Nb$_{2}$SeSCl$_{2}$ (space group No. 156)
functional: r²SCAN+D4
ρ$_{calc}$: 4.97 g/cm³
energy relative to the most stable decomposition products: 59 meV/atom